[r2SCAN+rVV10] Ni₁₄MnV (P4/mmm, #123), neutral vanadium antisite on the nickel site (site 5 of 5), supercell of 32 atoms (remark: doubtful): density of states N(E) averaged over approximately EF ± 0.4 eV = 1.015 states/eV per atom, spin polarization near the Fermi level = -45.02 %, net spin magnetisation per cell = 18.23 Bohr magnetons, highest spin moment of any atom = 3.620 Bohr magnetons